First-principles data

Task: estimate the r2SCAN+rVV10 result for a vertical heterostructure of anti-aligned WSe2 (bottom, AbA) and MoSe2 (top, BaB) monolayers (sites lettered from the bottom, anions in capitals, strained to a common lattice, doped by two symmetric gates, carriers at 300 K, atoms held fixed, steps are vacuum above minus below, each extrapolated to the plane midway between the outermost atoms) (remark: this method missed its lab check).
Answer: electrostatic potential step with 3×10¹³ holes per cm² -91.9 mV, electrostatic potential step with 1×10¹³ holes per cm² -56.1 mV, electrostatic potential step with 0.3×10¹³ holes per cm² -41.4 mV, electrostatic potential step with no carriers -34.7 mV, electrostatic potential step with 0.3×10¹³ electrons per cm² -59.7 mV and electrostatic potential step with 1×10¹³ electrons per cm² -108.8 mV

Task: estimate the ωB97M-V//ωB97X-D3(BJ) result for the pre-reaction complex of the gas-phase insertion Al(CH3)2Cl + SiCl2 → Al(SiCl2CH3)(CH3)Cl (multiplicity: singlet) (remark: not checked against measurements).
Answer: enthalpy at 298 K relative to the separated reactants -81.7 kJ/mol

Task: estimate the r²SCAN result for a Zn atom (neighbours O at 1.95, 1.96, 1.97, 2.11 and 2.50 Å; nearest metal Zn at 2.90 Å; 4.11 Å from the defect) at an O vacancy (charge +1; the missing O was bonded to 2 Ga and 2 Zn; nearest metals Ga at 1.8 Å, Zn at 2.1 Å, Ga at 2.4 Å, Zn at 2.5 Å and Ga at 3.4 Å) in amorphous Ga-Zn oxide (Ga:Zn = 2:1) (remark: a learned potential made the glass; this form is never the stable one in HSE06).
Answer: net s spin on the atom (in its PAW sphere) 0.003 electrons, net p spin on the atom (in its PAW sphere) 0.003 electrons and net d spin on the atom (in its PAW sphere) 0.002 electrons

Q: What does LAK + Boltzmann transport with a constant mean free path give for SrNi2As2 (I4/mmm, No. 139) (structure optimized with r2SCAN) (remark: the same calculation in r2SCAN missed its lab check; so anisotropic that a polycrystal's value can lie far from the mean)?
A: The apparent carrier density from the size of the mean Hall coefficient at 295 K is 91.1 ×10²² cm⁻³ and the Hall mobility at 295 K per nm of mean free path is 0.0570 cm²/(V s).

Q: What does harmonic transition-state theory on r2SCAN+rVV10//rev-vdW-DF2 give for the reaction Mo(N(CH3)2)4* → Mo(CH3NCH2)(N(CH3)2)3* + H* on Mo(110) precovered with 11.4 O per nm² (1.75 nm² cell) (remark: the same calculation in rev-vdW-DF2 missed its lab check on clean surfaces' barriers; includes a transfer of charge that depends on the cell, and is probably overstated; an adsorbed state may be short-lived; it may split as it lands; the layer has a lower arrangement that the search missed; may be too fast, as any rise to the separated fragments isn't counted)?
A: The log10 of the forward rate constant in s⁻¹ (200 °C) is 5.8, the log10 of the forward rate constant in s⁻¹ (300 °C) is 6.7 and the log10 of the forward rate constant in s⁻¹ (400 °C) is 7.4.

Q: What does r²SCAN give for the complex formed by oxygen replacing carbon and a carbon antisite on the silicon site (O_C–C_Si) in 4H-silicon carbide (4H polytype, charge +2, Cs symmetry, local vibrational mode: the highest of 2)?
A: The share of the mode's kinetic energy (on the defect's C) is 0.53, the share of the mode's kinetic energy (on a C 1.52 Å from the defect's C, the higher in share of 2 such) is 0.16, the share of the mode's kinetic energy (on a C 1.52 Å from the defect's C, the lower in share of 2 such) is 0.11, the share of the mode's kinetic energy (on a C 1.53 Å from the defect's C) is 0.06 and the angle of the motion from the c axis (for the defect's C) is 79 degrees.

Task: estimate the r²SCAN result for h-BN-like Al0.67Sc0.33N with 8.33% Ga substitution on the cation sublattice, layers constrained to be planar (epitaxially strained to the (0001) plane of the wurtzite phase at -2% biaxial strain, single Al28Sc16Ga4N48 SQS) (remark: not checked against measurements).
Answer: lattice constant a 3.203 Å and lattice constant c 4.670 Å

Task: estimate the transition-state theory on optB88-vdW//r2SCAN+rVV10 result for the reaction Hf(NEtMe)4 → Hf(NEtMe)3* + NEtMe* (Hf(NEtMe)4 = tetrakis(ethylmethylamido)hafnium) at a full inhibitor layer of aniline (bound by aniline → C6H6N* + ½ H2; 1.9 per nm²) on clean Ru(0001) (supercell area 1.57 nm², p_gas = 10 Pa) (remark: not checked against measurements; the product can fall back, so it assumes a further step that takes 1 s; with estimated vibrations).
Answer: log10 of the net rate per site in s⁻¹, ignoring competing reactions (150 °C) -11.8, log10 of the net rate per site in s⁻¹, ignoring competing reactions (250 °C) -10.9 and log10 of the net rate per site in s⁻¹, ignoring competing reactions (350 °C) -11.3

Q: What does transition-state theory on HSE06-D3(BJ)//r2SCAN+rVV10 give for the reaction Mo(NMe2)4 → Mo(NMe2)3* + NMe2* (opening one of the surface's Si-Si bonds; Mo(NMe2)4 = tetrakis(dimethylamido)molybdenum) on H-capped silicon (100)-(2×1) surface, one H on each atom of the dimers (supercell area 1.18 nm², p_gas = 10 Pa) (remark: r2SCAN+rVV10 missed its lab check on sticking probabilities; a higher saddle may lie on the way; a structure isn't fully relaxed; an electron probably moves on adsorption; an unconfirmed saddle; crowded by its periodic images; the product can fall back, so it assumes a further step that takes 1 s; with estimated vibrations)?
A: The log10 of the net rate per site in s⁻¹, ignoring competing reactions (150 °C) is -6.7, the log10 of the net rate per site in s⁻¹, ignoring competing reactions (250 °C) is -8.1, the log10 of the net rate per site in s⁻¹, ignoring competing reactions (350 °C) is -9.0 and the log10 of the net rate per site in s⁻¹, ignoring competing reactions (450 °C) is -9.7.

Task: estimate the PBE0-D3(BJ)//ωB97X-D3(BJ) result for gaseous Rh(NH2) (name: amidorhodium) (remark: the singlet is spin-contaminated, so the true gap is probably about twice this).
Answer: electronic energy of the singlet relative to the triplet 0.20 eV

Task: estimate the RPBE result for diffusion of Te along the Σ9 (221)[1-10] symmetric tilt grain boundary of fcc Ag (remark: the same calculation in r2SCAN missed its lab check).
Answer: activation energy including any defect formation (along [1-10]) 0.47 eV and activation energy including any defect formation (along [11-4]) 0.54 eV

Q: What does transition-state theory with Eckart tunneling on CCSD(T)//ωB97X-D3(BJ) give for the gas-phase abstraction Al(CH3)3 + OH → Al(CH2)(CH3)2 + H2O (remark: this method's rates of abstraction were about tenfold off measurements; in ωB97M-V at 300 °C it's limited by collisions, so only an upper bound; overstated, as the saddle lies below the reactants; the pair may be trapped as a complex)?
A: The log10 of the rate constant in cm³ molecule⁻¹ s⁻¹ (100 °C, high-pressure limit) is -9.2, the log10 of the rate constant in cm³ molecule⁻¹ s⁻¹ (200 °C, high-pressure limit) is -9.2, the log10 of the rate constant in cm³ molecule⁻¹ s⁻¹ (300 °C, high-pressure limit) is -9.1 and the log10 of the rate constant in cm³ molecule⁻¹ s⁻¹ (400 °C, high-pressure limit) is -9.1.

Q: What does LAK on r2SCAN geometries give for an O atom (bonded to 2 In and 1 Ga; 3.84 Å from the defect) at an O vacancy (charge +2; the missing O was bonded to 3 In and 1 Zn; nearest metals Zn at 1.7 Å, In at 2.2 Å, In at 2.3 Å, Ga at 3.1 Å and Ga at 3.3 Å) in amorphous InGaZnO4 (remark: such values missed their lab check; a learned potential made the glass; includes a lasting rearrangement of the glass)?
A: The quadrupole coupling C_Q of ¹⁷O is 4.01 MHz.

Task: estimate the optB88-vdW on rev-vdW-DF2 geometries result for an ordered monolayer of the alkyne C6H10 (R-C≡CH → RCC* + ½ H2, R = butyl) on clean Cu(111) (4.55 molecules/nm², 1 per cell) (remark: not checked against measurements).
Answer: reaction energy per molecule (from the uncoated surface and the gas, negative if favourable) -1.02 eV

Task: estimate the r2SCAN+rVV10 result for Gd/Ta co-doped tetragonal Hf0.5Zr0.5O2 (P42/nmc) with 3.12% Gd and 3.12% Ta on the cation sites (cell and ions relaxed to zero stress, single Hf15Zr15GdTaO64 SQS cell).
Answer: mean Bader charge of Gd 2.22 e, mean Bader charge of Hf 2.74 e, mean Bader charge of Zr 2.70 e, mean Bader charge of Ta 3.00 e and mean Bader charge of O -1.36 e

Q: What does transition-state theory on HSE06-D3(BJ)//r2SCAN+rVV10 with a ωB97M-V cluster correction give for the reaction O-H* + SiH3(NSi2H6) → O-SiH2(NSi2H6)* + H2 (first ligand exchange) on SiO2(101) (α-cristobalite, 4.9 single silanols/nm²) (1.63 nm² surface cell) (remark: r2SCAN+rVV10 missed its lab check on barriers)?
A: The log10 of the rate of crossing the barrier in s⁻¹ (from the gas at 1 Torr, per free site, 100 °C) is -12.5, the log10 of the rate of crossing the barrier in s⁻¹ (from the gas at 1 Torr, per free site, 200 °C) is -10.0, the log10 of the rate of crossing the barrier in s⁻¹ (from the gas at 1 Torr, per free site, 300 °C) is -8.3, the log10 of the rate of crossing the barrier in s⁻¹ (from the gas at 1 Torr, per free site, 400 °C) is -7.1, the log10 of the rate constant of crossing the barrier in s⁻¹ (from the adsorbed state, 100 °C) is -8.6 and the log10 of the rate constant of crossing the barrier in s⁻¹ (from the adsorbed state, 200 °C) is -4.5.

Q: What does ωB97M-V/C-PCM//B3LYP-D4 with no outer waters give for the aqueous equilibrium [Ga(H2O)6]³⁺ + CO3²⁻ ⇌ [Ga(HCO3)(OH)(H2O)4]⁺ + H2O (ligand, in any protonation state: carbonate) (remark: the same calculation in ωB97M-V/SMD missed its lab check)?
A: The log10 of the binding constant at 25 °C is 51.0.

Q: What does r²SCAN give for an In atom (bonded to 5 O; 2.90 Å from the defect) at interstitial H (charge +1; as a hydroxyl; nearest metals Zn at 2.4 Å, Zn at 2.5 Å, Zn at 2.5 Å, Zn at 2.5 Å and In at 2.6 Å) in non-crystalline In-Zn oxide of metal composition In:Zn = 1:3 (remark: such values missed their lab check, which had only other elements; a learned potential made the glass; the sign means little, as η is near 1)?
A: The quadrupole coupling C_Q of ¹¹⁵In is -208 MHz and the field-gradient asymmetry η is 0.99.

Q: What does r2SCAN-D4/SMD//B3LYP-D4 give for the aqueous-phase reaction between H2O2 and Si(OH)3(OSiF3) forming SiF3(OOH) and Si(OH)4 (un-ionized molecules at 1 M in pure water, without explicit solvation) (remark: checked against only a few measurements)?
A: The Gibbs energy of reaction at 25 °C is 38.2 kJ/mol.

Q: What does r2SCAN molecular dynamics give for one impact of a neutral 50 eV Ne atom on clean m-HfO2(-111) (incident along the normal, aimed at a point 0.1 Å from the highest Hf atom, on a line that passes 1.69 Å from O at the top and 0.10 Å from Hf 0.9 Å below the top, slab at 0 K, depths below the host's highest atom, negative above it) (remark: the pseudopotentials make the closest collision's repulsion too high; one trajectory, not a mean)?
A: The gain in potential energy (at 19 fs) is 3.25 eV, the gain in potential energy (at 22.8 fs) is 1.72 eV, the gain in potential energy (at 26.5 fs) is 2.71 eV, the gain in potential energy (at 30.2 fs) is 3.66 eV, the gain in potential energy (at 72.2 fs) is 10.46 eV and the gain in potential energy (at 113.2 fs) is 12.42 eV.

Task: estimate the vdW-DF-cx result for the bcc Mo(110) / one sheet of graphene / bcc Mo(110) junction (stack given bottom to top, 6:8:6 coincidence cells, strain up to 2.3%, sequential in-plane rotations 7° then 7° of the close-packed rows relative to the layer below, sheet referenced to its zigzag rows) (remark: the same calculation in r2SCAN missed its lab check; an idealized interface; a layer is distorted or partly rebuilt).
Answer: work of adhesion (between the graphene and the upper Mo) 1.50 J/m²

Q: What does r²SCAN give for the recoil ejection of F from the surface of initially bare TiN(100), then modified (N replaced by 3 F: 1.4 per nm²) (primary knock-on atom F in the topmost position, 1 F–Ti bond to the slab, directed along the normal toward vacuum, 0.71 nm² cell, 0 K)?
A: The length of its F-Ti bond to the surface (before the kick) is 1.83 Å, the Bader charge of the kicked F (before the kick) is -0.69 e and the mean Bader charge of the Ti bonded to it (before the kick) is 1.96 e.

Task: estimate the r²SCAN result for an O vacancy near the interface of amorphous Al2O3 on amorphous InGaZn4O7 (4.1 Å into the amorphous Al2O3 from interface 1, at a site bonded to 3 Al) (remark: one site in one model; the defect moves or rebonds away from this site; not converged with the cell's size; a lower structure may be missing; the same calculation in HSE06 missed its lab check).
Answer: effective correlation energy U (charge +1) -1.68 eV

Task: estimate the r2SCAN-D4/SMD//B3LYP-D4 with no outer waters result for the aqueous conversion of [Fe(C7H6N2)(OH)(H2O)4]²⁺ (octahedral, sextet, ligand bound by 1 ring N, protonated at ring N) to [Fe(C7H6N2)(OH)(H2O)3]²⁺ (trigonal bipyramidal, sextet, ligand bound by 1 ring N, protonated at ring N) (balanced by liquid water; ligand, in any protonation state: benzimidazole) (remark: not checked against measurements).
Answer: standard Gibbs energy change at 25 °C 18.9 kJ/mol